Simulation summary

When a Ga atom (neighbours O at 1.78, 1.84 and 1.91 Å; nearest metal In at 3.01 Å; 2.72 Å from the defect) with the most spin in its sphere at an O vacancy (charge +1; the missing O was bonded to 2 In, 1 Ga and 1 Zn; nearest metals In at 2.4 Å, In at 2.4 Å, Zn at 2.5 Å, Ga at 2.7 Å and Ga at 3.2 Å) in amorphous InGaZnO_x (In/Ga/Zn molar ratio 2/1/3) is calculated with r²SCAN (remark: not checked against measurements; a learned potential made the glass; it may ionize in a larger cell; this method's Ga and In couplings were 30 to 70% too small in two measured radicals; the isotropic part lacks core polarization; this form is never the stable one in HSE06), the a_iso for ⁶⁹Ga is 833 MHz, the smallest-magnitude principal component of the ⁶⁹Ga HFC tensor is 787 MHz, the ⁶⁹Ga hyperfine coupling Ayy (intermediate-magnitude principal value) is 795 MHz and the ⁶⁹Ga hyperfine tensor eigenvalue of greatest magnitude is 918 MHz.
We ran r2SCAN+rVV10 on polar orthorhombic (Pca21) HfO2 with Zr on 25% of the cation sites (stress-free, one quasi-random Hf24Zr8O64 cell, uniform polarization reversal with oxygen crossing the cation planes, through Pbcm) and found that its volume per cation at the transition state is 32.45 Å³ and its theoretical electronic band gap (at the transition state) is 4.77 eV.
When an ordered monolayer of the thiol C18H38S (R-SH → RS* + ½ H2, R = octadecyl) on (111) face of bare copper (areal density 4.55 nm⁻², 1-molecule supercell) is calculated with optB88-vdW on rev-vdW-DF2 geometries (remark: not checked against measurements; without the metal adatoms that real thiolates bind), the per-molecule reaction energy ΔEr (from the uncoated surface and gaseous reactant, ΔEr < 0 favorable) is -3.17 eV.
We ran PBEsol (partly with r2SCAN force constants) + T-matrix and Boltzmann transport on Zn at the Ga position (ZnGa) in wurtzite GaN (defect charge -1, concentration 1e20 cm⁻³, carrier-phonon scattering not included) (remark: the same calculation in r2SCAN missed its lab check on dopants that give free carriers; the defect's scattering is probably a little low) and found that its phonon thermal conductivity normal to the c-axis at room temperature is 179 W m⁻¹ K⁻¹ and its lattice contribution to the thermal conductivity in the c direction at room temperature is 177 W m⁻¹ K⁻¹.